Computed values

Q: What does DFT (PBEsol) give for ordered Mg0.4Zn0.6Se in I-4m2, #119?
A: The hole effective mass (harmonic mean over directions) is 0.326 m0, the arithmetic mean of the Voigt and Reuss shear moduli is 21.35 GPa, the VRH-averaged elastic modulus E is 56.96 GPa, the C11 is 93.83 GPa and the C12 is 28.71 GPa.

Task: estimate the DFT (PBEsol) result for CaRb2Cl2I2 in I4/mmm, #139.
Answer: hole effective mass (harmonic mean over directions) 1.187 m0, arithmetic mean of the Voigt and Reuss shear moduli 7.95 GPa, VRH-averaged elastic modulus E 20.58 GPa, C11 42.09 GPa and C12 9.97 GPa

Q: What does rVV10 give for a sheet of Na2ZrCl6 in R-3 (1 layer) (remark: doubtful)?
A: The hole effective mass (harmonic mean over directions) is 5.493 m0.

Task: estimate the DFT (PBEsol) result for MgCa3Ge8O20 in Pm, #6 (remark: doubtful).
Answer: hole effective mass (harmonic mean over directions) 2.645 m0

Q: What does AM05 give for SnCs2Br4I2 in I4/mmm, #139 (remark: doubtful)?
A: The hole effective mass (harmonic mean over directions) is 1.137 m0.

Q: What does AM05 give for CsKPdH4 in I-4m2 (remark: doubtful)?
A: The hole effective mass (harmonic mean over directions) is 8.236 m0.

Q: What does PBEsol+U give for titanium orthosilicate (TiSiO4) in P63mc, #186 (remark: doubtful)?
A: The hole effective mass (harmonic mean over directions) is 1.806 m0.

Q: What does MS1 give for HfTlS2Cl in P21/m, #11 (remark: doubtful)?
A: The hole effective mass (harmonic mean over directions) is 1.006 m0.